DFT (r2SCAN) run on SmScSi (space group I4/mmm) finished: bare conduction-electron plasma energy E_p = 2.24 eV, lowest principal unscreened plasma frequency = 1.55 eV, position of the lowest plasmon resonance = 14.14 eV, solar absorptance at zero transmittance = 52 %, visible light transmission (VLT) through a 10 nm film = 29 %, width of the hyperbolic region = 0.00 eV
r2SCAN + SOC run on CsMgPO4·6H2O (space group P63mc) finished: SOC-corrected r2SCAN band gap = 5.68 eV
DFT (r2SCAN) run on Cu2 Zn1 Zr3 (space group Cmmm) finished: saturation magnetic polarisation J_s = 0.18 T, Fermi-level spin polarization = -33 %
r2SCAN+rVV10 run on GeTeCl (space group P-1) finished: effective electron mass at 18° to the c direction = 0.066 m0, effective mass of electrons at an angle of 16° to the crystallographic b axis = 1.6 m0, effective mass of electrons at an angle of 18° to the normal of the (100) plane = 3.1 m0